Calculated properties

crystal, symmetry, method, result
Ti₄N₃, Cmmm, r2SCAN meta-GGA, mean Bader basin volume (Ti) 10.2 Å³; mean Bader basin volume (N) 11.4 Å³
C₉H₁₆N₂O₆, Cc, r2SCAN+rVV10, mean Bader basin volume (C) 6.7 Å³; mean Bader basin volume (H) 4.6 Å³; mean Bader basin volume (O) 17.1 Å³; mean Bader basin volume (N) 13.8 Å³